According to r²SCAN, BaCuPTe₄ in I4̄, No. 82 has a volume of 36.9 Å³ per atom.
According to GGA-PBEsol, Hf2O3 in C2/m (-0.75% uniaxial strain along [010]) has a volume of 12.6 Å³ per atom.
At the MACE-MPA-0 (machine-learned potential) level, Pt₄NiAl₂Ru₃ in Amm2, No. 38 shows a formation energy of -0.34 eV per atom.
At the r²SCAN level, FeSbO₄ in I4₁md, No. 109 (-1.2% biaxial strain in the (001) plane) shows a theoretical smallest direct gap of 1.452 eV.
At the optB88-vdW level, V2CrIr9 in P4/mmm shows a magnetic moment of 0.11 μB per atom.
According to PET-OMat-S (machine-learned potential), CsBiSSe in R3m, No. 160 (+1.6% biaxial strain in the (0001) plane) has a volume of 33.8 Å³ per atom.
At the GGA-PBEsol level, HfZr₂TiN₄ in C2, No. 5 shows a density of states within about 0.4 eV of the Fermi level of 0.351 states/eV per atom.
According to r²SCAN, CdSc₂O₄ in P4̄2m, No. 111 has a volume of 16.6 Å³ per atom.